Computed values

A-type La$_{2}$O$_{3}$, O$_{\mathrm{i}}$-Zr$_{\mathrm{La}}$ associate, lowest-energy configuration for each charge state by HSE06 (remark: not checked against measurements) → transition level above valence band (+2/+1) 0.53 eV, pressure coefficient of the transition level's height above the valence band (+2/+1) -20 meV/GPa, pressure coefficient of the transition level's depth below the conduction band (+2/+1) 25 meV/GPa
Zn at the Σ5 (310)[001] symmetric tilt grain boundary of Al (fcc), 0.99 at/nm² of solute by r2SCAN (remark: this method missed its lab check) → segregation energy from its most stable site in bulk Al (negative if bound) (most stable site) -0.19 eV